Simulation summary

Formula, System, Functional, Remark, r_min at 1 eV [angstrom], r_min at 3 eV [angstrom], r_min at 10 eV [angstrom], r_min at 30 eV [angstrom], r_min at 100 eV [angstrom], r_min at 300 eV [angstrom]
isolated neutral Si–K diatomic system, "lowest electronic state found, head-on collision, by centre-of-mass energy", scalar-relativistic LDA, not checked against measurements, 2.034, 1.813, 1.504, 1.232, 0.945, 0.657